{"compound": "KAgBr4", "space_group": "P21/c", "method": "r2SCAN+rVV10", "formation energy from the elements [eV/atom]": -0.8}
{"compound": "Ga₂HgHfY", "space_group": "Pmc2₁", "system": "spin-paired calculation", "method": "r2SCAN", "average volume per atom [Å3/atom]": 20}
{"compound": "CoTlO₂", "space_group": "R32", "method": "r2SCAN", "highest magnetic moment on any atom [μ_B]": 2.59, "saturation magnetic polarisation J_s [T]": 0.00, "energy by which FM order is favored over the best competing order [meV per magnetic atom]": -189}
{"compound": "Li5Ca3MnN6", "space_group": "P21/m", "method": "the RPA on formation and cohesion (on PBEsol's orbitals)", "cohesive energy in the random-phase approximation [eV/atom]": 3.53}
{"compound": "NaLa(CO3)2", "space_group": "Pmc21", "method": "r2SCAN, on the structure from HSE06, of the electrons alone, at long wavelengths", "index of refraction computed with r²SCAN": 1.700, "birefringence Δn (r2SCAN)": 0.130}
{"compound": "Na3GdBr6", "space_group": "P21/c", "method": "r2SCAN+rVV10", "theoretical Na capacity of the first oxidation plateau [mAh/g]": 114, "specific capacity for the first step of reduction by sodium [mAh/g]": 19}
{"compound": "Al₂Cu₁₀Li₅Si₃", "space_group": "I4/mmm", "method": "r2SCAN", "average volume per atom [Å3/atom]": 12}
{"compound": "AgCsTe", "space_group": "P6₃/mmc", "method": "r2SCAN+rVV10", "net magnetic moment μ [μ_B/atom]": 0.0}
{"compound": "PtIrMo", "space_group": "Pnma", "method": "r2SCAN", "net magnetic moment μ [μ_B/atom]": 0.0}
{"compound": "NaBi3O4Br2", "space_group": "Amm2", "method": "r2SCANh", "calculated E_g^dir [eV]": 3.92, "calculated density [g/cm3]": 7.44, "energy relative to competing phases [meV per atom]": -28}
{"compound": "Cr₆SiS", "space_group": "Pm3̄", "method": "PBE", "calculated density [g/cm3]": 6.86, "energy relative to competing phases [meV per atom]": 182, "atomization energy per atom [eV/atom]": 4.18, "density of states at the Fermi energy [per eV per atom]": 0.74}
{"compound": "Ag₃Cu₂LaH₂", "space_group": "Cmmm", "method": "r2SCAN", "calculated band gap [eV]": 0.0}